Computed values

AlTi$_2$C MAX phase by DFT-r2SCAN → net moment 0.00 μB per atom
SnSrC (Cmcm) by DFT-r2SCAN → net moment 0.00 μB per atom
CuGa3O6 (Pc) by DFT-r2SCAN → energy of formation -1.68 eV per atom
BaV4O6 (P4/mmm), (001) surface by DFT-r2SCAN (remark: perhaps lowered by a distortion) → surface energy 2.40 J/m²
MnMoTeO6 (P21212) by DFT-r2SCAN → largest altermagnetic splitting 0.08 eV, mean altermagnetic splitting 0.019 eV, lead of the best altermagnetic order over the best other 0.0 meV per magnetic atom
Al$_2$CoMn (Cmcm) by DFT-r2SCAN → largest atomic moment 3.48 μB, magnetisation 0.00 T, size of the spin polarisation at Fermi level 0.00 %, lead of parallel spins over the best other order -50 meV per magnetic atom
Re$_4$Cu$_3$O$_{12}$ (Im-3) by r²SCAN+U → net moment 0.05 μB per atom
Th$_2$CrMnS$_6$ (P2$_1$/c) by DFT-HSE06 → calculated least direct gap 1.87 eV
Bi$_4$Se$_5$ (R-3m) by r²SCAN+rVV10 → net moment 0.00 μB per atom
Ru$_7$Si$_8$ (P1) by DFT-r2SCAN → volume 13.4 Å³ per atom
RhSc$_2$ (I4/mcm) by DFT-r2SCAN (remark: the magnetic order is undecided) → largest atomic moment 0.07 μB, magnetisation 0.05 T, size of the spin polarisation at Fermi level 11 %, lead of parallel spins over the best other order 0.0 meV per magnetic atom
Zn$_5$Ta$_3$Ba (Pmma) by DFT-r2SCAN (remark: the magnetic order is undecided) → largest atomic moment 0.03 μB, magnetisation 0.01 T, size of the spin polarisation at Fermi level 1 %
Sn$_3$InSb (R-3m) by r²SCAN+rVV10 → density 5.64 g/cm³, energy above competing phases 26 meV/atom, cohesive energy 3.22 eV/atom, states at Fermi level 0.01 per eV per atom
Ga$_2$Ni$_4$Ca(211) surface (P4$_2$/mnm), without spin polarization by DFT-r2SCAN → work function 3.81 eV
ThFe2As2 (I4/mmm), no spin by DFT-r2SCAN → calculated band gap 0.00 eV
Be$_2$ZrC$_2$ (P-3m1) by DFT-HSE06 → calculated band gap 0.00 eV
InNbRuS5 (I-4) by r²SCAN+rVV10 → volume 20.1 Å³ per atom
NiPdF4 (P2/c) by r²SCAN+U → largest atomic moment 1.72 μB, magnetisation 0.00 T, lead of parallel spins over the best other order -46 meV per magnetic atom
L12 Rh$_3$Sc by linear response in r²SCAN → electron-phonon coupling λ in r2SCAN 0.44
Pb$_5$Se$_4$Cl$_2$ (C2/m) by r²SCAN+rVV10 → energy of formation -0.83 eV per atom
ScBiO$_2$ (R-3) by r²SCAN+rVV10 → density 6.75 g/cm³, energy above competing phases 106 meV/atom, cohesive energy 5.73 eV/atom, states at Fermi level 0.06 per eV per atom
cubic NiP$_2$ (Pa-3) by DFT-r2SCAN → shear modulus 120 GPa, Young's modulus 287 GPa
Cu2FeS3 (Imm2) by DFT-r2SCAN → energy of formation -0.44 eV per atom
CrGeO$_4$H (P2$_1$) by DFT-r2SCAN → density 5.32 g/cm³, cohesive energy 4.85 eV/atom